First-principles data

We ran rev-vdW-DF2 on the band of the Si-O stretch of OH bonded to Si (mixed with the motion of the slab's own bonds; the lower in wavenumber of 2 such; one mode per cell) at the reacting site after the step O-Hf(C5H5)(NMe2)2* → O-HfH(C5H5)(NMe2)* + MeN=CH2 (earlier: HfCp(NMe2)3 binds at O-H and loses NMe2 as HNMe2) on α-cristobalite SiO2(101) slab bearing 4.9 single silanols (≡Si-OH) per square nanometer of surface (in-plane cell area of 1.6 nm²) (remark: not checked against measurements; the product may have lower forms) and found that its infrared intensity (per cell, field normal to the surface) is 39 km/mol.